Simulation summary

Crystal & Space group & Functional & Calculated band gap [eV] \\
\hline
LiAgF6 & P-31c & HSE06 & 3.61 \\